First-principles data

Q: What does PBE+D3(BJ) give for a two-dimensional (2D) nanosheet of BiSbSTe2 in R3m (1L)?
A: The ΔE_f is -0.14 eV per atom.